Calculated properties

| formula | space group | case | theory | remark | result |
|---|---|---|---|---|---|
| Fr2TiH6 | P-3m1 | - | GGA-PBEsol | without LO-TO splitting | ω_max(Γ) 1520 cm⁻¹ |
| Ge3Si3N8 | R3 | +1.5% biaxial strain in the (0001) plane | DD-r2SCANH | - | calculated smallest direct gap 4.871 eV |